formula  space group  method  result
Br4HgTl2  C2/m, no. 12  r2SCAN+rVV10  average net Bader charge per Tl atom 0.69 e; average net Bader charge per Hg atom 0.75 e; average net Bader charge per Br atom -0.53 e
F6GaPdTl  P312, no. 149  r²SCAN  average net Bader charge per Tl atom 0.94 e; average net Bader charge per Pd atom 1.31 e; average net Bader charge per Ga atom 2.18 e; average net Bader charge per F atom -0.74 e
FeIrTi6  I4/mmm, no. 139  r²SCAN  average net Bader charge per Ti atom 0.57 e; average net Bader charge per Fe atom -1.01 e; average net Bader charge per Ir atom -2.42 e
Ba3Pt3Sn  Cmcm, no. 63  r²SCAN  average net Bader charge per Ba atom 1.21 e; average net Bader charge per Pt atom -1.17 e; average net Bader charge per Sn atom -0.12 e